With PET-OMAD-S (machine-learned potential), we obtain for YAgSe$_2$ (C2, No. 5) (remark: without LO-TO splitting) a highest optical phonon frequency at Γ of 192 cm-1.
Calculations on Hf2TiS5Se (Cm) with rVV10 (remark: without LO-TO splitting) yield a highest optical phonon frequency at Γ of 326 cm-1.
With GGA-PBEsol, we obtain for GaPOTeSe$_2$ (P1, No. 1) (remark: without LO-TO splitting) a highest optical phonon frequency at Γ of 917 cm-1.
Calculations on GaBr$_2$I (C2/m, No. 12) (at p = 4 GPa) with r2SCAN+D3(BJ) (remark: without LO-TO splitting) yield a highest optical phonon frequency at Γ of 325 cm-1.
With SG4, we obtain for SrSnF$_6$ (R-3, No. 148) (remark: without LO-TO splitting) a highest optical phonon frequency at Γ of 590 cm-1.
With r2SCAN+rVV10, we obtain for Cu$_2$CrS$_4$ (P-42m, No. 111) (-2% (001) biaxial strain) (remark: without LO-TO splitting) a highest optical phonon frequency at Γ of 489 cm-1.
With r²SCAN, we obtain for KTlH$_2$Cl$_4$ (I422, No. 97) (remark: without LO-TO splitting) a highest optical phonon frequency at Γ of 853 cm-1.
With r²SCAN, we obtain for beta1-Ni$_3$Si (remark: without LO-TO splitting) a highest optical phonon frequency at Γ of 338 cm-1.
Calculations on CaLiYIn (F-43m, No. 216) (with the lattice vectors of CaLiScIn) with GGA-PBEsol (remark: without LO-TO splitting) yield a highest optical phonon frequency at Γ of 296 cm-1.
Calculations on NaBTiO$_4$ (I-4, No. 82) with r²SCAN (remark: without LO-TO splitting) yield a highest optical phonon frequency at Γ of 974 cm-1.
Calculations on KAg$_3$ZrSe$_4$ (P-43m, No. 215) (-0.8% axial strain in the [110] direction) with HISS (remark: without LO-TO splitting) yield a highest optical phonon frequency at Γ of 290 cm-1.
Calculations on HgGaS$_2$ (I4/mcm, No. 140) (with the lattice vectors of InGaS$_2$) with HSE (remark: without LO-TO splitting) yield a highest optical phonon frequency at Γ of 354 cm-1.
Calculations on Zr$_2$Nb$_2$CB$_3$ (Cmmm, No. 65) with MACE-MPA-0 (machine-learned potential) (remark: without LO-TO splitting) yield a highest optical phonon frequency at Γ of 633 cm-1.
With GGA-PBEsol, we obtain for ordered Hf$_{0.5}$Zr$_{0.5}$RuBi (P-4m2, No. 115) (remark: without LO-TO splitting) a highest optical phonon frequency at Γ of 193 cm-1.
Calculations on ordered Sn$_{0.1}$Ge$_{0.3}$Si$_{0.6}$ (Imm2, No. 44) with GGA-PBEsol (remark: without LO-TO splitting) yield a highest optical phonon frequency at Γ of 472 cm-1.
Calculations on Ge$_3$As$_4$ (I-43d, No. 220) with PET-OMat-S (machine-learned potential) (remark: without LO-TO splitting) yield a highest optical phonon frequency at Γ of 259 cm-1.
Calculations on CdPtH$_6$ (R-3, No. 148) with GGA-PBEsol (remark: without LO-TO splitting) yield a highest optical phonon frequency at Γ of 2103 cm-1.
With r²SCAN, we obtain for ordered Mg$_{0.25}$Hg$_{0.75}$S$_{0.5}$Te$_{0.5}$ (R3m, No. 160) (remark: without LO-TO splitting) a highest optical phonon frequency at Γ of 276 cm-1.
With PET-MAD-S 1.6 (machine-learned potential), we obtain for SnSi$_6$C (P3m1, No. 156) (remark: without LO-TO splitting) a highest optical phonon frequency at Γ of 631 cm-1.
Calculations on ordered Mo$_{0.75}$W$_{0.25}$ (Fm-3m, No. 225) with HSE (remark: without LO-TO splitting) yield a highest optical phonon frequency at Γ of 238 cm-1.
Calculations on MgZn$_5$O$_6$ (P-3m1, No. 164) (+1% axial strain in the [0001] direction) with r2SCAN+D4 (remark: without LO-TO splitting) yield a highest optical phonon frequency at Γ of 621 cm-1.
With r²SCAN, we obtain for Cu$_2$Te (P6$_3$/mmc, No. 194) (remark: without LO-TO splitting) a highest optical phonon frequency at Γ of 217 cm-1.
Calculations on La3RuZn2 (P4/mmm) with HSE (remark: without LO-TO splitting) yield a highest optical phonon frequency at Γ of 138 cm-1.
With PET-OMat-S (machine-learned potential), we obtain for CdHgZn2Te4 (Cm) (+1% uniaxial strain along [100]) (remark: without LO-TO splitting) a highest optical phonon frequency at Γ of 163 cm-1.
Calculations on Ti$_2$SiC (P4/mmm, No. 123) with SevenNet-l3i5 (machine-learned potential) (remark: without LO-TO splitting) yield a highest optical phonon frequency at Γ of 527 cm-1.
Calculations on RbScO$_2$ (P6$_3$/mmc, No. 194) (at p = 6 GPa) with BEEF-vdW (remark: without LO-TO splitting) yield a highest optical phonon frequency at Γ of 597 cm-1.
With HSE, we obtain for CdZn$_2$S$_3$ (P3m1, No. 156) (at p = 1.5 GPa) (remark: without LO-TO splitting) a highest optical phonon frequency at Γ of 347 cm-1.
With GGA-PBEsol, we obtain for KLuO$_2$ (P6$_3$/mmc, No. 194) (remark: without LO-TO splitting) a highest optical phonon frequency at Γ of 498 cm-1.
With GGA-PBEsol, we obtain for CuAu-ordered Ga$_{0.5}$Al$_{0.5}$N (P-4m2, No. 115) (shear strain of +2.25% between the [100] and [001] directions) (remark: without LO-TO splitting) a highest optical phonon frequency at Γ of 690 cm-1.
With r²SCAN, we obtain for CsK$_2$AsO$_4$ (I-42m, No. 121) (at p = 5 GPa) (remark: without LO-TO splitting) a highest optical phonon frequency at Γ of 819 cm-1.
With GGA-PBEsol, we obtain for PtZn$_2$Cu$_4$ (I4/mmm, No. 139) (remark: without LO-TO splitting) a highest optical phonon frequency at Γ of 275 cm-1.
Calculations on YCuOTe (P4/nmm, No. 129) (at p = 5 GPa) with HSE (remark: without LO-TO splitting) yield a highest optical phonon frequency at Γ of 515 cm-1.